First-principles data

| compound | space group | case | theory | remark | transverse orbital magnetoresistance Δρ/ρ (averaged over three axes, with field times mean free path at 100 T nm) [%] | transverse orbital magnetoresistance Δρ/ρ (averaged over three axes, with field times mean free path at 1000 T nm) [%] | longitudinal orbital magnetoresistance Δρ/ρ (averaged over three axes, with field times mean free path at 100 T nm) [%] | longitudinal orbital magnetoresistance Δρ/ρ (averaged over three axes, with field times mean free path at 1000 T nm) [%] |
|---|---|---|---|---|---|---|---|---|
| Nb2GaC MAX phase | P63/mmc | r2SCAN structure | PBEsol + Boltzmann transport with a constant mean free path | not checked against measurements | 1.0 | 25 | 0.54 | 12 |
| LiGe | I41/amd | geometry optimized at the r²SCAN level | r2SCAN + Boltzmann transport with a constant mean free path | not checked against measurements | 3.4 | 79 | 1.8 | 30 |